First-principles data

compound  symmetry  system  functional  remark  result
InRh2Mg  Cmcm  -  r2SCAN  doubtful: the cell and its end members may not have kept one structure  ΔH_mix relative to Rh3In (P63/mmc) and Mg3In (P63/mmc) -426.7 meV atom⁻¹
CuMgNaF6  P312  neutral fluorine vacancy, 27-site supercell  HISS  -  theoretical ε(lowest unoccupied) − ε(highest occupied) 2.957 eV; total magnetic moment per cell 5 μB; largest local magnetic moment (spin contribution) 1.345 μB
Ir2SrB2  Fddd  aluminum-on-boron substitution, substitution level 1/12  optB88-vdW  -  density of electronic states g(E) within roughly 0.4 eV on either side of the Fermi level 0.203 states/eV per atom
Hg3CdSe3Te  R3m  neutral antisite tellurium on the cadmium sublattice, 32-site supercell  AM05  doubtful  total magnetic moment per cell 0.249 μB; largest local magnetic moment (spin contribution) 0.074 μB
AlCsTe2(001) surface  C2/c  11.9 Å slab  sX-LDA  -  ionization potential (IP) 5.4 eV
Pt5Co3Fe2  P4/mmm  -  PET-OMat-S (machine-learned potential)  -  C44 110.5 GPa; ν (Hill average) 0.268; longitudinal sound velocity vl (polycrystalline) 4.349 km s⁻¹; shear sound speed (polycrystalline) 2.450 km s⁻¹; ΘD (elastic) 339.3 K
Ni8Co4Fe(100) surface  C2/m  11.7 Å slab  r2SCAN  -  average distance from each atom to its closest neighbor 2.415 angstrom; slab thickness d between the centres of the outermost atoms 11.10 angstrom; separation of the closest pair of atoms 2.359 angstrom
SnZrS4  C2/m  -  HISS  doubtful: differences from other cells or methods may come from unequal k-meshes, smearings or other settings  harmonic mean of the directional hole effective masses 0.742 m0